formula; space group; system; theory; remark; result
amorphous In-Ga-Zn-O (In:Ga:Zn = 2:1:3); -; "O atom (bonded to 3 In and 1 Zn; 3.89 Å from the defect) at an O vacancy holding two H (charge 0; as two H on metals; the missing O was bonded to 1 In and 2 Zn; nearest metals Zn at 2.2 Å, In at 2.2 Å, Zn at 2.4 Å, In at 2.9 Å and Zn at 3.2 Å)"; DFT (r2SCAN); "not checked against measurements; a learned potential made the glass; with the core hole its sign may differ"; "ΔEB(O 1s, initial state) with respect to the pristine-film O average 0.24 eV; defect-induced initial-state shift in the O 1s binding energy of the same atom 0.07 eV"
methylated amorphous SiO2 (a model of SiOCH), with 2.8 Si-CH3 and 1.4 OH per nm²; -; "reaction O-H* + RuCpEt(CO)2 → O-Ru(C5H5)(CO)2* + C2H6 (RuCpEt(CO)2 = dicarbonyl(cyclopentadienyl)(ethyl)ruthenium) at a full inhibitor layer of bis(dimethylamino)dimethylsilane (bound by SiMe2(NMe2)2 + H* → SiC4H12N* + C2H7N; 0.7 per nm²), 1.45 nm² cell, gas at 10 Pa"; transition-state theory on rev-vdW-DF2//r²SCAN+rVV10; "not checked against measurements; an unconfirmed saddle; one patch of a glass that a learned potential made; the slab may have a lower form; with estimated vibrations"; lg(k/s⁻¹) for the reaction starting from the adsorbed state, 250 °C -7.9
MgO in the rock-salt structure; -; (111) epilayer with +1% biaxial strain, sp. gr. R-3m, pseudocubic a ≤ b ≤ c; PBEsol on r²SCAN+rVV10 geometries; not checked against measurements; "site-averaged aa component of the Mg Born effective charge tensor 1.97 e; mean Mg BEC along b 1.97 e; mean Mg Born charge Z* parallel to the c axis 1.97 e; site-averaged aa component of the O Born effective charge tensor -1.97 e; mean O BEC along b -1.97 e; mean O Born charge Z* parallel to the c axis -1.97 e"
gas-phase abstraction Pt(CH3)2(cod) + OH → Pt(cyclo[CH2CH2CHCHCH2CHCHCH])(CH3)2 + H2O; -; cod: 1,5-cyclooctadiene; r²SCAN-D4//ωB97X-D3(BJ); the same calculation in ωB97M-V missed its lab check on activation energies; Δ‡H at 298 K (doublet PES, referenced to separated reactants) -44.7 kJ/mol
wurtzite GaN with O on 6.25% of the anion sites and compensating vacancies on 2.08% of the cation sites; -; stress-free, Ga47N45O3 cell; r²SCAN+rVV10; not checked against measurements; kt² 1.6 %
wurtzite-type GaN with strontium substituted on 8.33% and titanium on 8.33% of the cation sites; -; fully relaxed, single Ga40Sr4Ti4N48 SQS; r²SCAN+rVV10; not checked against measurements; c-axis longitudinal speed of sound under open-circuit conditions 7.39 km/s
211 MAX phase Ta2AlC; -; -; r²SCAN + Boltzmann transport; this method missed its lab check; "ρa(673 K), phonon-limited 25.2 μΩ·cm; ρph along the c axis at 673 K 135 μΩ·cm; phonon-limited electrical resistivity at 673 K, averaged over directions 34.6 μΩ·cm"
amorphous InGaZnO4 with a low mass density of 5.53 g cm⁻³; -; O atom (neighbours Ga at 1.82 Å (which has 4 O), Zn at 1.99 Å (4 O), In at 2.10 Å (5 O)), pristine, quenched model 2; DFT (r2SCAN); "not checked against measurements; a learned potential made the glass"; ΔEB(O 1s, initial state) with respect to the pristine-film O average -0.54 eV
the gas-phase reaction PMe2(OiPr) → PMe2 + OiPr; -; -; a collision-limit estimate on r²SCAN-D4//PBE0-D3(BJ); not checked against measurements; "log10 of an upper bound on the high-pressure rate constant in s⁻¹ at 200 °C -16.9; log10 of an upper bound on the high-pressure rate constant in s⁻¹ at 300 °C -10.5; log10 of an upper bound on the high-pressure rate constant in s⁻¹ at 400 °C -6.0"
the reaction AlH2* → AlH* + H* on Al/Ni-terminated NiAl(110); -; -; RPBE//rev-vdW-DF2; -; activation energy from the adsorbed reactant 0.11 eV
gas-phase reaction CoBr → Co + Br; -; -; r²SCAN-D4//PBE0-D3(BJ); -; BDE at 298 K 329.7 kJ/mol
4H-silicon carbide; -; C self-interstitial paired with interstitial N (C_i–N_i), 4H phase, S = 1/2 center with net charge 0 e, local symmetry close to C1; DD-PBE0 on HSE06 geometries; this charge is never the stable one; "total net spin on carbon atoms 0.76 electrons; total net spin on nitrogen atoms 0.01 electrons; total net spin on silicon atoms 0.23 electrons"
bare Mo(110); -; reaction Et2S → C2H5S* + C2H5* (Et2S = diethyl sulfide), 1.12 nm² cell, gas at 10 Pa; transition-state theory on rev-vdW-DF2//r²SCAN+rVV10; "this method missed its lab check on sticking probabilities; with estimated vibrations"; "log10 of the net rate per site in s⁻¹ at 150 °C, ignoring competing reactions 4.3; log10 of the net rate per site in s⁻¹ at 250 °C, ignoring competing reactions 4.4; log10 of the net rate per site in s⁻¹ at 350 °C, ignoring competing reactions 4.3; log10 of the net rate per site in s⁻¹ at 450 °C, ignoring competing reactions 4.3"
gas-phase reaction WCl5(OSiMe3) → WCl5 + OSiMe3; -; -; PBE0-D3(BJ); -; "interatomic distance from tungsten to the oxygen atom of the leaving ligand in the reactant 1.802 Å; cumulative Wiberg-Mayer bond order of the leaving ligand to the remaining fragment 1.17; compliance-based force constant of the bond that breaks 516 N/m; Bader charge of the leaving ligand in the reactant -0.33 e; electronic bond dissociation energy without fragment relaxation 464 kJ/mol"
reactant-complex minimum on the gas-phase potential energy surface for the silylation GaF3 + Si2H6 → Ga(SiH3)F2 + SiH3F; -; multiplicity: singlet; ωB97X-D3(BJ); -; "ΔS(298 K, 1 bar) relative to separated reactants -133.4 J/(mol K); d(Ga–H) of the additional bond between the reactants 1.86 Å; Mayer bond order for the additional inter-reactant Ga-H bond 0.24; Hirshfeld charge of the first reactant fragment -0.20 e"
Cu (111), bare; -; "reaction Hf(NMe2)4 → C8H23HfN4* + H* (by C-H scission; Hf(NMe2)4 = tetrakis(dimethylamido)hafnium) at a full inhibitor layer of thiophene (bound by thiophene → C4H3S* + ½ H2; 4.7 per nm²), less one molecule per cell,, supercell area 1.48 nm², p_gas = 10 Pa"; transition-state theory on r²SCAN+rVV10; "not checked against measurements; a product has no bond to the surface, and might desorb; assumes that the H is carried off; with estimated vibrations"; "log10 of the net rate per site in s⁻¹ at 150 °C, ignoring competing reactions -10.8; log10 of the net rate per site in s⁻¹ at 250 °C, ignoring competing reactions -9.8; log10 of the net rate per site in s⁻¹ at 350 °C, ignoring competing reactions -9.0"
SiMe2(NMe2)2 adsorbed on hydroxylated monoclinic HfO2(-111), with 2.3 terminal OH, 2.3 bridging OH and 2.3 H2O per nm²; -; associative (non-dissociative) adsorption at 0.76 nm⁻²; r²SCAN+rVV10; -; "surface deformation energy 0.27 eV; distortion energy of the adsorbate, E_dist,ads 0.12 eV; interaction energy of adsorbate and substrate frozen in their adsorbed geometries -1.31 eV; ΔEc,nl on adsorption (nonlocal dispersion term) -0.60 eV"
gaseous Hacac; -; name: acetylacetone (enol); ωB97M-V//ωB97X-D3(BJ); -; "ionisation energy (vertical) 9.05 eV; ionization energy (adiabatic) 8.68 eV"
gas-phase electron-impact dissociative ionization e + BaCl2 → BaCl⁺ + Cl + 2e; -; -; r²SCAN-D4//ωB97X-D3(BJ); not checked against measurements; thermochemical threshold at 0 K 9.94 eV
gas-phase proton-transfer reaction RuOF4 + N2H4 → RuO(NH2NH)F3 + HF; -; -; CCSD(T)//ωB97X-D3(BJ); the same calculation in ωB97M-V missed its lab check on transition metals' reaction enthalpies; heat of reaction ΔH at 298 K -151.4 kJ/mol
amorphous Si3N4 with 4.3 NH2 and 4.3 NH per 100 Å² of surface; -; "bis(ethylbenzene)molybdenum adsorbed on a full inhibitor layer of acetic acid (bound by AcOH + NH2* → C2H3O2* + NH3; 4.3 per nm²), less one molecule per cell,, supercell area 1.16 nm², p_gas = 10 Pa"; transition-state theory on r²SCAN+rVV10; "not checked against measurements; one patch of a glass that a learned potential made; the slab has a lower form; with estimated vibrations"; log₁₀ of the equilibrium fractional surface coverage of the undissociated molecule at 250 °C, reactions excluded -5.1
Cu adatom on free-standing 1L 1H-MoS2 with one V_Mo point defect; -; initial adsorption site, periodic layer of 80 atoms per supercell; HSE06+rVV10 on r²SCAN+rVV10 geometries; -; "E_HOMO − E_vac (atom side) -6.00 eV; E_LUMO vs. vacuum level on the side with the atom -5.17 eV"
m-Hf0.5Zr0.5O2 (010) slab in vacuum (P21/c, 2 cation layers); -; alternating Hf and Zr planes, bare surfaces; one-shot HSE06 on r²SCAN+rVV10 orbitals and geometries; "not checked against measurements; it may have no barrier to the lower form; only metastable; the k-mesh can miss a band edge"; "IP (surface with the higher vacuum level) 8.31 eV; IP (surface with the lower vacuum level) 8.06 eV; depth of the conduction band minimum below the higher of the two surface vacuum levels 3.53 eV; electron affinity Eea of the termination with the lower vacuum energy 3.28 eV; calculated E_gap (counting any surface states) 4.78 eV"
indium(III) phosphide; F-43m; ordered alloy with carbon at a site fraction x = 1/8 on the indium sublattice, neutral In7CP8 supercell, space group F-43m, (111)[11-2] shear, all other stress components relaxed; DFT (r2SCAN); -; "strain along the plane normal under 21% shear -0.6 %; strain along the plane normal under 22.8% shear -0.9 %; strain along the plane normal under 24.5% shear -2.6 %"